Computed values

| compound | space group | system | experimental value | theory | remark | result |
|---|---|---|---|---|---|---|
| Y2MgPtW2O12 | P2_1 | - | - | r2SCAN | - | volume 12 Å³ per atom |
| Mn3FeGe2 | Ibam | - | - | r2SCAN | - | shear modulus 30 GPa; Young's modulus 81 GPa |
| Mo2CuZn2Ge | C2/m | - | - | r2SCAN | - | net moment 0.0 μB per atom |
| BiInSn6Te8 | Fm-3m | - | - | r²SCAN+rVV10 | - | density 6.68 g/cm³; cohesive energy 3.16 eV/atom; states at Fermi level 0.003 per eV per atom |
| La2Gd2Si2O7S3 | I4_1/amd | - | - | r2SCAN | - | theoretical band gap 2.9 eV |
| DyRh2B2 | I4/mmm | - | - | r2SCAN | - | density 9.56 g/cm³; energy above competing phases 41 meV/atom; states at Fermi level 0.25 per eV per atom |
| Y2Cu2O5 | Pm | - | - | r²SCAN+U | - | theoretical band gap 1.2 eV |
| Cs8Pb7SnO12 | P1 | gap: G0W0 | - | the Bethe-Salpeter equation (on r²SCAN's bands) | - | binding energy of the lowest singlet exciton by the Bethe-Salpeter equation 0.896 eV; separation of the lowest singlet from the first that isn't dark 0.000 meV; height of the lowest singlet exciton above the lowest triplet 437.2 meV |
| Nb3SeS3 | Cm | - | - | r²SCAN+rVV10 | - | bulk modulus 111 GPa |
| TiAgAu | Pnma | - | - | r2SCAN | - | energy of formation -0.3 eV per atom |
| Si4Te5Se3 | I-4c2 | - | - | HSE06 | - | theoretical band gap 2.2 eV |
| BaPdC8 | Pmm2 | - | - | r²SCAN+rVV10 | - | net moment 0.0 μB per atom |
| Sr3Sn2Se5 | P1 | - | - | HSE06 | - | theoretical least direct gap 1.26 eV; theoretical band gap with spin-orbit coupling 1.11 eV |
| Ti3Ga2N2 | P-3m1 | - | - | r2SCAN | - | density 5.98 g/cm³; energy above competing phases 117 meV/atom; cohesive energy 5.41 eV/atom; states at Fermi level 0.36 per eV per atom |
| ScTh3N5 | P3m1 | - | - | HSEsol | - | theoretical band gap 2.0 eV |
| Co2SnSb | P-6m2 | - | - | r2SCAN | - | density 8.63 g/cm³; energy above competing phases 58 meV/atom; cohesive energy 3.80 eV/atom; states at Fermi level 0.36 per eV per atom |
| Sc3TiC2 | R-3m | - | - | r2SCAN | - | shear modulus 64 GPa; Young's modulus 157 GPa |
| Mg4Rh7As6 | Im-3m | (111) surface | - | RPBE | - | adsorption energy of C by RPBE 3.23 eV |
| Th7N8 | Fm-3m | - | - | r2SCAN | - | net moment 0.0 μB per atom |
| Ba4Sc2Hf2O11 | I4/mmm | - | - | r2SCAN | - | density 6.71 g/cm³; energy above competing phases 28 meV/atom; cohesive energy 6.70 eV/atom |
| Ba3Sb2O | Pbam | - | - | r²SCAN+rVV10 | - | elongation of the equilibrium shape 1.04; flatness of the equilibrium shape 1.13; mean surface energy of the equilibrium shape 0.68 J/m²; formation energy of a 5 nm particle -1.608 eV per atom; sphericity of the equilibrium shape 0.95 |
| LaNi2Ru3 | P6/mmm | - | - | r2SCAN | - | volume 16 Å³ per atom |
| La2BiInN2 | P63mc | - | - | HSE06 | - | theoretical least direct gap 0.15 eV; density 7.06 g/cm³ |
| (100)-oriented Tb2CdS4 surface | Fd-3m | another cut | - | r2SCAN | may be polar | surface energy 0.8 J/m² |
| BaCu11 | I41/amd | - | - | r2SCAN | - | shear modulus 40 GPa; Young's modulus 106 GPa |
| WIr3Al3Si2 | Cmmm | - | - | r2SCAN | - | net moment 0.0 μB per atom |
| Co3Ga4 | Cmmm | - | - | r2SCAN | - | energy of formation -0.1 eV per atom |
| (10-1)-oriented BaBi2O4 surface | C2/c | - | - | r²SCAN+U | - | surface energy 0.2 J/m² |
| TiVO4 | C2/m | - | - | r²SCAN+U | - | energy of formation -2.9 eV per atom |
| SbBr3 | Pnma | - | SbBr3 (phase not stated): density 4.35 g/cm³ (298 K), cohesive energy 2.25 eV per atom (heats of formation) | r²SCAN+rVV10 | - | density 4.52 g/cm³; energy above competing phases 13 meV/atom; cohesive energy 2.47 eV/atom |
| (0001)-oriented CsLaAu2Sb2 surface | P6_3/mmc | - | - | r2SCAN | - | work function 0.9 eV |
| Y3AsS3 | Pm-3m | - | - | r2SCAN | - | net moment 0.0 μB per atom |